Computed values

DFT (PBEsol) run on trigonal Rb2KAt3(11-20) surface (No. 164), 5.2 Å slab finished: EA = 2.10 eV
DFT (r2SCAN) run on hexagonal ordered CaCuP0.5As0.5(11-20) surface (No. 187), 4.1 Å slab finished: EA = 2.81 eV
DFT (PBEsol) run on tetragonal FrAuI2Cl(100) surface (No. 139), 4.1 Å slab finished: EA = 4.88 eV
DFT (LDA) run on Hf3PtS8, neutral S monovacancy (V_S) (site 4 of 4) in a sheet, 36-atom supercell (remark: doubtful) finished: EA = 5.17 eV
DFT (PBEsol) run on monoclinic Ba3Mg2As4(010) surface (No. 12), 9.1 Å slab finished: EA = 2.95 eV
HSE06+D3(BJ) run on trigonal SbSeCl (No. 156), sheet, 1 ML (remark: doubtful) finished: EA = 4.29 eV
r²SCAN+D3(BJ) run on triclinic CuAsO2 (No. 2), sheet, layer count 2 finished: EA = 2.82 eV
OFR2 run on rhombohedral CaS2O6 (No. 146), sheet, layer count 2 finished: EA = 2.24 eV
DFT (PBEsol) run on rhombohedral Ga2AlBAs4(11-20) surface (No. 160), 7.7 Å slab finished: EA = 4.26 eV
hybrid DFT (HSE06) run on GdSeO3Cl (Pnma), (010) surface, 10.5 Å film finished: EA = 2.50 eV
DFT (LDA) run on monoclinic BaScAuSe3(010) surface (No. 11), 10.2 Å slab finished: EA = 4.25 eV
optPBE-vdW run on Fr2NaFeCl6 (Fm-3m), (110) surface, 11.0 Å film finished: EA = 5.97 eV
HSE06+D3 run on ZrSnS4 (Pmc21), sheet, 2 layers finished: EA = 6.07 eV
DFT (PBEsol) run on ZrGe2O6, (10-11) film, ~12 Å thick, indexed on the ordered crystal's axes finished: EA = 3.93 eV
hybrid DFT (HSE06) run on Sr2Zn3As2O2 (I4/mmm), (100) surface, 8.1 Å film finished: EA = 2.95 eV
DFT (LDA) run on orthorhombic ordered Cd0.4Hg0.6S0.6Se0.4(010) surface (No. 44), 8.5 Å slab finished: EA = 4.83 eV